Within r²SCAN+rVV10 with HSE06 band edges, a TiO2(100) (P42/mnm)/cubic RbCl(100) heterostructure is found to have an E_v(TiO2) - E_v(RbCl) of -0.48 eV and an E_c(TiO2) - E_c(RbCl) of -3.40 eV.

Within r²SCAN+rVV10, cubic GaP(110) with a tetragonal MoB(001) overlayer is found to have a shortest interfacial contact distance of 1.93 angstrom and a potential step due to the interface dipole of 0.43 eV.

a cubic BaZrO3(100)/cubic InSb(100) heterostructure was studied in r²SCAN+rVV10 with HSE06 band edges, where its E_v(BaZrO3) - E_v(InSb) equals -3.39 eV and its E_c(BaZrO3) - E_c(InSb) equals 1.20 eV.

Within r²SCAN+rVV10, trigonal La2O3(0001) with a cubic RuSi(100) overlayer is found to have an interface separation energy of 1.63 J/m^2, a shortest interfacial contact distance of 1.72 angstrom and a potential step due to the interface dipole of 1.38 eV.

Within HSE06+SOC, the In0.125Ga0.875As0.5625Sb0.4375–In0.1875Al0.3125Ga0.5As heterointerface (substrate: AlAs0.6875Sb0.3125(001)) is found to have an E_c(In0.1875Al0.3125Ga0.5As) - E_c(In0.125Ga0.875As0.5625Sb0.4375) of 0.093 eV, an E_v(In0.125Ga0.875As0.5625Sb0.4375) - E_v(In0.1875Al0.3125Ga0.5As) of 0.555 eV, a calculated band gap of In0.125Ga0.875As0.5625Sb0.4375 of 0.653 eV and a calculated band gap of In0.1875Al0.3125Ga0.5As of 1.301 eV.

Within r²SCAN with HSE06 band edges, PtGe2 on BeTe(001) (remark: this method failed a lab check: a barrier's change between two contacts on one III–V crystal; this method failed a lab check: a barrier's change between two nitrides or other such compounds on Si or Ge) is found to have an electron barrier height of 1.88 eV and a hole barrier height of 0.53 eV.

Ti3Fe on amorphous Al2O3 was studied in r2SCAN (remark: a learned potential made the glass), where its vacuum WF of the gate electrode with the dielectric removed equals 3.528 eV and its unrelaxed work of separation equals 3.614 J/m^2.

amorphous Si0.7Al0.3O1.85 on GaN was studied in r²SCAN with hybrid band edges (remark: a learned potential made the glass; this method failed a lab check: barrier for electrons), where its CBO (Si0.7Al0.3O1.85 relative to GaN) equals 3.995 eV.

a Ta(110) coating on diamond-type C(111) was studied in r²SCAN+rVV10 with HSE06 band edges, where its electron barrier height equals 4.11 eV.

P63/mmc MnTe(10-12) on R-3c AlF3(0001) was studied in r²SCAN+rVV10, where its interface separation energy equals 0.54 J/m^2, its shortest interfacial contact distance equals 2.09 angstrom and its potential step due to the interface dipole equals -2.04 eV.

Within r²SCAN+rVV10, cubic YNi2(100) with a W(100) (Pm-3n) overlayer is found to have an interface separation energy of 5.05 J/m^2, a shortest interfacial contact distance of 2.44 angstrom and a ΔΦ (W relative to YNi2) of 0.41 eV.

Within HSE06 with r²SCAN's spin-orbit shift, HgI2 on In2Se3-oct is found to have a calculated band gap of In2Se3-oct of 1.504 eV and a calculated band gap of HgI2 of 2.560 eV.

tetragonal Cu2ZnGeTe4(001) with a cubic Y2C3(100) overlayer was studied in r²SCAN+rVV10, where its shortest interfacial contact distance equals 2.05 angstrom and its potential step due to the interface dipole equals -2.27 eV.

Within r²SCAN with HSE06 band edges, TaAl3 on β-Ga2O3(001) (remark: this method failed its lab check) is found to have an electron barrier height of -0.08 eV and a hole barrier height of 4.27 eV.

Within r2SCAN, AuGa/GaN(10-10) is found to have a specific interface energy γ_i of 1.14 J/m^2.

Nb3Ir/4H-SiC(000-1) was studied in r²SCAN with HSE06 band edges (remark: this method failed its lab check), where its electron barrier height equals 1.40 eV and its hole barrier height equals 1.74 eV.

Within r2SCAN, ScSb on GaN(0001) is found to have a specific interface energy γ_i of 0.18 J/m^2.

Within r²SCAN+rVV10, cubic Rb2PbCl6(111) with a rhombohedral PtCoO2(0001) overlayer is found to have a shortest interfacial contact distance of 2.29 angstrom and a potential step due to the interface dipole of 0.17 eV.

the cubic YPd3(111)/rhombohedral MoS2(0001) contact was studied in r²SCAN+rVV10 with HSE06 band edges (remark: this method failed a lab check: a barrier's change between two metals on one substrate), where its electron barrier height equals 0.47 eV and its hole barrier height equals 0.94 eV.

P213 RuSi(100) on Aea2 Si2CN4(100) was studied in r²SCAN+rVV10 with HSE06 band edges, where its E_v(RuSi) - E_v(Si2CN4) equals 2.28 eV and its E_c(RuSi) - E_c(Si2CN4) equals -2.79 eV.

Within r2SCAN, the fluorine interstitial at the interface between In0.5Ga0.5As and the InP(001) substrate (0.72 × 10¹⁴ atoms per square centimeter) is found to have an E_seg (relative to bulk InP) of -0.16 eV and an E_seg (relative to bulk In0.5Ga0.5As) of -0.25 eV.

Within r²SCAN+rVV10, cubic PbSe(110) with an orthorhombic Si2CN4(100) overlayer is found to have an interface separation energy of 0.59 J/m^2, a shortest interfacial contact distance of 2.29 angstrom and a potential step due to the interface dipole of 1.14 eV.

the Al0.125Ga0.875As0.625Sb0.375–In0.6875Al0.3125As heterointerface (substrate: InP(110)) was studied in HSE06+SOC, where its E_c(In0.6875Al0.3125As) - E_c(Al0.125Ga0.875As0.625Sb0.375) equals -0.122 eV, its E_v(Al0.125Ga0.875As0.625Sb0.375) - E_v(In0.6875Al0.3125As) equals 0.392 eV, its calculated band gap of Al0.125Ga0.875As0.625Sb0.375 equals 0.754 eV and its calculated band gap of In0.6875Al0.3125As equals 1.024 eV.

Within r²SCAN+rVV10, tetragonal AgYTe2(100) with a tetragonal TiAl3(001) overlayer (remark: this method failed a lab check: work of separation) is found to have an interface separation energy of 1.53 J/m^2.

Within r²SCAN+rVV10, rhombohedral Sb2Te3(0001) with a tetragonal ZrSiS(001) overlayer is found to have a shortest interfacial contact distance of 3.53 angstrom and a potential step due to the interface dipole of 0.27 eV.

Within r2SCAN, substitutional Pt on the Ti site at the C49-TiSi2(010)/Si(001) interface (1.69 × 10¹⁴ atoms per square centimeter) (remark: another sort of site lies lower; an idealized interface; this method failed its lab check) is found to have a change in n-type Schottky barrier height (doped − undoped) of 0.15 eV.

the In0.625Ga0.375As0.875Sb0.125–In0.6875Al0.3125As0.4375Sb0.5625 heterointerface (substrate: GaSb(001)) was studied in HSE06+SOC, where its E_c(In0.6875Al0.3125As0.4375Sb0.5625) - E_c(In0.625Ga0.375As0.875Sb0.125) equals 0.653 eV, its E_v(In0.625Ga0.375As0.875Sb0.125) - E_v(In0.6875Al0.3125As0.4375Sb0.5625) equals -0.137 eV, its calculated band gap of In0.625Ga0.375As0.875Sb0.125 equals 0.106 eV and its calculated band gap of In0.6875Al0.3125As0.4375Sb0.5625 equals 0.622 eV.

P63/mmc Zn(0001) on Pnma YCuS2(001) was studied in r²SCAN+rVV10 (remark: this method failed a lab check: work of separation), where its interface separation energy equals 0.48 J/m^2.

Within r²SCAN with HSE06 band edges, In on Si(111) (remark: this method failed a lab check: a barrier's change between two contacts on one III–V crystal; this method failed a lab check: a barrier's change between two nitrides or other such compounds on Si or Ge) is found to have an electron barrier height of 0.73 eV and a hole barrier height of 0.38 eV. Experiment gives In on Si a Schottky barrier for electrons of 0.66 eV (n-type Si, electrochemically deposited polycrystalline metal, I-V).

Within r²SCAN+rVV10, single-layer WS2/ZrSiS is found to have an unrelaxed work of separation W_sep of 0.293 J/m^2, an interface distance d of 3.324 angstrom, a contact work function of 4.840 eV and a vacuum-level shift ΔE_vac upon sheet adsorption of 0.060 eV.

the interface between amorphous Zn0.7Sc0.3O0.7N0.3 and 4H-SiC was studied in dielectric-dependent PBE0 (remark: a learned potential made the glass), where its calculated insulator bandgap E_g equals 2.848 eV.

Within r²SCAN+rVV10, orthorhombic LiC(101) with a cubic CeO2(110) overlayer is found to have an interface separation energy of 1.09 J/m^2, a shortest interfacial contact distance of 1.90 angstrom and a potential step due to the interface dipole of -0.70 eV.